First-principles data

Crystal & Space group & System & Theory & Remark & Result \\
\hline
(100)-oriented Si$_{0.5}$Ge$_{0.5}$ (2×1 reconstruction, starting termination of one H per dimer atom, subsequent HCl uptake of 3.3 nm⁻²) & - & recoil ejection of SiHCl from the surface, SiHCl with 2 Si-Ge bonds to the surface given 5.953 eV of translational energy straight out along the normal, its Si starting 3.49 Å under the highest atom, single run in a 1.22 nm² cell at 0 K & r²SCAN molecular dynamics & - & outward normal displacement Δz of SiHCl at 13.74 fs 0.560 Å; outward normal displacement Δz of SiHCl at 26.93 fs 1.02 Å; outward normal displacement Δz of SiHCl at 46.73 fs 1.51 Å; outward normal displacement Δz of SiHCl at 86.33 fs 2.01 Å; outward normal displacement Δz of SiHCl at 144.73 fs 2.52 Å; outward normal displacement Δz of SiHCl at 197.07 fs 3.02 Å \\
Pca2₁ ZrO$_2$ with Ca on 6.25% and Ta on 12.5% of the cation sites & - & at zero stress, single quasirandom Zr$_{26}$Ta$_4$Ca$_2$O$_{64}$ supercell without domain walls, tensor axes: 1 long axis, 3 along P (P = 0 in fluorite) & DFT-LDA & not checked against measurements & elastic modulus C44 81 GPa; elastic modulus C55 85 GPa; elastic modulus C66 119 GPa \\
non-crystalline In$_2$O$_3$ & - & In atom (bonded to 6 O at 2.10 to 2.38 Å), quenched structure 6, no defects & HSE06 on r²SCAN geometries & such values missed their lab check, which had only other elements; a learned potential made the glass & ¹¹⁵In NQCC (C_Q) -234 MHz \\
H interstitial in 1:1:1 (In:Sn:Zn) amorphous In-Sn-Zn oxide & - & sample #2, 150 atoms & HISS + transition-state theory with r²SCAN prefactors & a learned potential made the glass; the activation energy is too high, to judge by measurements on In-Ga-Zn oxides & activation energy of the defect's diffusivity at charge +1, 100 to 400 °C 1.77 eV; common logarithm of the pre-exponential diffusion constant D₀ in cm² s⁻¹, charge state +1, 100 to 400 °C -0.5 \\
amorphous Ga-Zn oxide (Ga:Zn = 1:1) & - & O atom (neighbours Ga at 1.83 Å (which has 4 O), Ga at 1.84 Å (4 O), Zn at 1.97 Å (3 O); 3.55 Å from the defect) at an O vacancy with one H 2.8 Å away (charge -1; as H on metal; the missing O was bonded to 2 Ga and 1 Zn; the metals nearest to the vacant site are Ga at 1.5 Å, Zn at 1.9 Å, Ga at 2.1 Å, Zn at 3.3 Å and Ga at 3.4 Å) & LAK on r²SCAN geometries & such values missed their lab check; a learned potential made the glass; metals trap two of the electrons & ¹⁷O quadrupolar coupling constant C_Q 4.60 MHz; quadrupolar asymmetry 0.65 \\
amorphous 10:1:1 indium-gallium-zinc oxide & - & O atom (bonded to 3 In and 1 Zn; 3.26 Å from the defect) at an O vacancy with one H 2.6 Å away (charge -1; as H on metal; the missing O was bonded to 3 In; the metals nearest to the vacant site are In at 1.9 Å, In at 2.2 Å, In at 2.3 Å, In at 2.9 Å and Zn at 3.2 Å) & DFT (r2SCAN) & not checked against measurements; a learned potential made the glass; it may ionize in a larger cell; metals trap two of the electrons, and in HSE06 such forms are almost never as stable as charge +1; without the cell's charged background, about 0.2 eV higher per unit of positive charge; with the core hole its sign may differ & O 1s binding energy shift in the initial-state approximation, relative to the O mean in the pristine film -0.05 eV; initial-state chemical shift of the O 1s XPS binding energy from the same atom's defect-free value -0.05 eV \\
a single Au adatom at a B step (with a triangular microfacet) of Zn(0001) & - & - & transition-state theory on PBEsol with r²SCAN+rVV10's prefactor & the same calculation in r2SCAN+rVV10 missed its lab check on barriers; the adatom is metastable, as it's lower once it enters or rearranges the surface & step-down hop rate per path at 25 °C 4e+10 s⁻¹ \\
bare Al(111) & - & ordered monolayer of the alcohol C4H10O (R-OH → RO* + ½ H2, R = butyl) & optB88-vdW on rev-vdW-DF2 geometries & this kind of calculation missed its lab check & coverage Γ of lowest E per molecule (tested at 3.63, 4.15 and 4.84) 4.84 molecules/nm² \\
(001)-(2×1) surface of Si$_{0.75}$Ge$_{0.25}$ strained to silicon (−1.0%), hydrogen-terminated away from the reaction site & - & reaction Cl* + H* → HCl(g) (recombinative desorption) at neighbouring atoms of two dimers in one row (Si-Cl and Ge-H), 2.36 nm² simulation cell & rev-vdW-DF2//r²SCAN+rVV10 & r2SCAN+rVV10 missed its lab check on barriers; a lower path may exist; one random arrangement of the alloy; the saddle may be that of another motion & energy barrier 2.47 eV; barrier for the back reaction of the adsorbed products -0.10 eV; effective energy barrier including the desorption step (largest climb from any state to any later state) 2.77 eV \\
single O atom adsorbed on Ag(110) & - & - & transition-state theory on PBEsol with r²SCAN+rVV10's prefactor & the same calculation in r2SCAN+rVV10 missed its lab check on barriers; only a scale, as the barrier is under 3 kT & hopping rate per path in the easiest direction at 100 °C 1.2e+11 s⁻¹; hopping rate per path in the easiest direction at 250 °C 2.7e+11 s⁻¹; hopping rate per path in the easiest direction at 400 °C 4.3e+11 s⁻¹ \\
bare Pd(111) & - & ordered monolayer of the phosphonic acid C18H39O3P (R-PO(OH)2 → RPO3H* + ½ H2, R = octadecyl), 4.36 molecules per nm², 2 per cell & r²SCAN+rVV10 on rev-vdW-DF2 geometries & not checked against measurements; r2SCAN+rVV10's magnetism here may be an artefact; without spin, though the layer may be magnetic & SAM formation energy per molecule vs the unfunctionalized surface and gas-phase precursor (negative if exothermic) -2.69 eV \\
4H-SiC & P63mc & Mg on Si's site next to interstitial F, on the quasi-cubic site of Si, net spin 1 μB at charge 0 and 0 μB at charge -1 & hybrid DFT (HSE06) & the carrier changes its orbital on the way; such barriers missed their lab check, and real ones can be far lower & Marcus activation energy for electron capture by the defect in charge state 0 1.36 eV; hole capture barrier from Marcus theory (initial charge state -1) 0.22 eV \\
Ru & P6$_3$/mmc & substitutional Ti-P pair (both on Ru sites), 96-site cell, d$_{pair}$ = 2.78 Å, site-to-site distance 2.65 Å, 2 host neighbors in common & DFT (r2SCAN) & - & V$_{rel}$(pair) − ΣV_rel(isolated defects) 0.2 Å³; greatest distance moved by a host atom 0.04 Å; Ti Bader charge 1.43 e; nearest Ti–Ru separation 2.65 Å; off-centre shift of titanium relative to its lattice site 0.03 Å; P Bader charge -0.42 e \\
electron-induced dipolar dissociation of gaseous HfCl$_4$(PH$_3$) into Cl⁻ and HfCl$_3$(PH$_3$)⁺ & - & - & CCSD(T)//ωB97X-D3(BJ) & not checked against measurements & thermochemical onset at 0 K 7.67 eV \\
Mn substituting for Ni at the Σ9 (221)[1-10] symmetric tilt grain boundary in CsCl-type NiAl & - & 4.06 solute atoms per nm² & DFT (r2SCAN) & a lower structure may exist & shortest Mn-Al contact 2.53 Å; shortest Mn-Ni contact 2.55 Å; Q$_{Bader}$ of solute Mn -0.42 e; segregation-induced normal expansion of the grain boundary, relative to the undecorated boundary 0.10 Å; Mn dopant magnetic moment 3.23 μ_B \\
diamond (C) & - & Co$_\text{C}$, charge -1, spin 1, about C3v symmetry, nucleus: Co with 4 C at 1.76 Å, part of the defect and with the most spin & DD-PBE0 on HSE06 geometries & - & site spin magnetisation (Voronoi-cell integration) 1.207 electrons \\